DFT results

Within r2SCAN with hybrid band edges, the amorphous BLaO3–GaN interface (remark: a learned potential made the glass; this method failed a lab check: barrier for electrons) is found to have an electron barrier of 2.406 eV.
Within r2SCAN with HSE06 band edges, Ni3Si on top of Si (001), with Mg segregation (remark: this method failed its lab check) is found to have an electron barrier of 0.54 eV and a hole barrier of 0.57 eV.
Within r2SCAN+rVV10 with HSE06 band edges, a Pt3Sn (111) contact to 1L h-BN is found to have an electron barrier of 3.595 eV and a hole barrier of 2.026 eV.
ZrMo2 on top of GaP (001) was studied in r2SCAN with HSE06 band edges (remark: this method failed its lab check), where its electron barrier equals 0.93 eV and its hole barrier equals 1.30 eV.
When Ti on InP is measured, the Schottky barrier for electrons is 0.48 eV (n-type Schottky diode) and the Schottky barrier for holes is 0.74 eV (p-type). Within r2SCAN with HSE06 band edges, Ti on top of InP (110) (remark: this method failed a lab check: a barrier's change between two contacts on one III–V crystal; this method failed a lab check: a barrier's change between two nitrides or other such compounds on Si or Ge) is found to have an electron barrier of 0.23 eV and a hole barrier of 1.10 eV.
Within r2SCAN+rVV10 with HSE06 band edges, the Ni3B (001) (Pnma)/Ba2ZrS4 (001) (I4/mmm) interface (remark: this method failed a lab check: a barrier's change between two metals on one substrate) is found to have an electron barrier of -0.67 eV and a hole barrier of 2.03 eV.
Er3Si5 on β-Ga2O3(001) was studied in r2SCAN with HSE06 band edges (remark: this method failed its lab check; 4f levels left out), where its electron barrier equals -0.11 eV and its hole barrier equals 4.30 eV.
Au5Sn on top of O-terminated diamond (001) was studied in r2SCAN with HSE06 band edges (remark: this method failed its lab check), where its electron barrier equals 4.41 eV and its hole barrier equals 0.88 eV.
PdBi2 on top of GaN (0001) was studied in r2SCAN with HSE06 band edges (remark: this method failed its lab check), where its electron barrier equals 0.52 eV and its hole barrier equals 2.64 eV.
Within r2SCAN+rVV10 with HSE06 band edges, the Cu (001)/C (110) (diamond type) interface is found to have an electron barrier of 4.00 eV.
Pt substituting for Co at the sevenfold-coordinated CoSi2(001)/Si(001) interface (areal density 1.69 × 10¹⁴ cm⁻²) was studied in HSE (remark: an idealized interface; the same calculation in r2SCAN failed its lab check), where its electron barrier equals 0.62 eV and its hole barrier equals 0.53 eV.
Within r2SCAN with HSE06 band edges, ErGa2 on top of GaN (10-10) (remark: this method failed its lab check; 4f levels left out) is found to have an electron barrier of 0.52 eV and a hole barrier of 2.63 eV.
Co2Si on top of β-Ga2O3 (010) was studied in r2SCAN with HSE06 band edges (remark: this method failed its lab check), where its electron barrier equals 0.76 eV and its hole barrier equals 3.43 eV.
NiSi on Si(110), with segregated Sc was studied in r2SCAN with HSE06 band edges (remark: this method failed its lab check), where its electron barrier equals 0.39 eV and its hole barrier equals 0.73 eV.
the WN (10-10) (P-6m2)/SrF2 (111) (Fm-3m) interface was studied in r2SCAN+rVV10 with HSE06 band edges (remark: this method failed a lab check: a barrier's change between two metals on one substrate), where its electron barrier equals 3.41 eV and its hole barrier equals 5.66 eV.
the CuZn (110)/ZrO2-ended cubic perovskite-type BaZrO3 (001) interface was studied in r2SCAN+rVV10 with HSE06 band edges, where its electron barrier equals 1.67 eV.
Within r2SCAN with HSE06 band edges, Zr5Pb3 on 6H-SiC(000-1) (remark: this method failed its lab check) is found to have an electron barrier of 1.42 eV and a hole barrier of 1.49 eV.
Pd5In3 on top of Ge (111) was studied in r2SCAN with HSE06 band edges (remark: this method failed its lab check), where its electron barrier equals 0.59 eV and its hole barrier equals 0.07 eV.
the Ni3Se2 (10-11) (R32)/As2Se3 (010) (P2_1/c) interface was studied in r2SCAN+rVV10 with HSE06 band edges (remark: this method failed a lab check: a barrier's change between two metals on one substrate), where its electron barrier equals 0.83 eV and its hole barrier equals 1.13 eV.
Within r2SCAN+rVV10 with HSE06 band edges, the Ir (001)/rock salt-type KBr (110) interface is found to have an electron barrier of 2.19 eV.
GdSi on top of Si (001), with Ir segregation was studied in r2SCAN with HSE06 band edges (remark: this method failed its lab check; 4f levels left out), where its electron barrier equals 0.41 eV and its hole barrier equals 0.71 eV.
Within r2SCAN+rVV10 with HSE06 band edges, the NiSi (111) (Pnma)/SrZnO2 (100) (Pnma) interface (remark: this method failed a lab check: a barrier's change between two metals on one substrate) is found to have an electron barrier of 2.77 eV and a hole barrier of 1.09 eV.
Within r2SCAN+rVV10 with HSE06 band edges, the Ru5Si3 (110) (Pbam)/ScAuSn (110) (F-43m) interface (remark: this method failed a lab check: a barrier's change between two metals on one substrate) is found to have an electron barrier of 0.26 eV and a hole barrier of -0.10 eV.
Within r2SCAN with HSE06 band edges, Hf on top of β-Ga2O3 (010) (remark: this method failed its lab check) is found to have an electron barrier of 0.14 eV and a hole barrier of 4.04 eV.
P63/mmc Ta2GaC(0001) on P-4m2 HgCdTe2(100) [zincblende (110)] was studied in r2SCAN+rVV10 with HSE06 band edges (remark: this method failed a lab check: a barrier's change between two metals on one substrate), where its electron barrier equals -0.58 eV and its hole barrier equals 1.01 eV.
Within r2SCAN+rVV10 with HSE06 band edges, the Nb4O5 (100) (P4_2/nmc)/AlGaAs2 (100) (P-4m2) [zincblende (110)] interface (remark: this method failed a lab check: a barrier's change between two metals on one substrate) is found to have an electron barrier of 0.91 eV and a hole barrier of 0.84 eV.
Within r2SCAN with HSE06 band edges, MnSi on top of AlGaN2 (000-1) (remark: this method failed its lab check) is found to have an electron barrier of 0.89 eV and a hole barrier of 3.29 eV.
Within r2SCAN with HSE06 band edges, ScCo2 on top of c-BN (110) (remark: this method failed its lab check) is found to have an electron barrier of 2.56 eV and a hole barrier of 3.22 eV.
Within r2SCAN+rVV10 with HSE06 band edges, the Ir2P (100) (Fm-3m)/YN (100) (Fm-3m) interface (remark: this method failed a lab check: a barrier's change between two metals on one substrate) is found to have an electron barrier of 0.09 eV and a hole barrier of 0.97 eV.
TiGe2 on top of AlP (001) was studied in r2SCAN with HSE06 band edges (remark: this method failed a lab check: a barrier's change between two contacts on one III–V crystal; this method failed a lab check: a barrier's change between two nitrides or other such compounds on Si or Ge), where its electron barrier equals 0.44 eV and its hole barrier equals 1.82 eV.
Within r2SCAN+rVV10 with HSE06 band edges, the Ti (0001)/rock salt-type SrO (110) interface is found to have an electron barrier of 0.62 eV.
Within r2SCAN with HSE06 band edges, V3B2 on top of Ga2AsP (001) (remark: this method failed its lab check) is found to have an electron barrier of 0.85 eV and a hole barrier of 0.96 eV.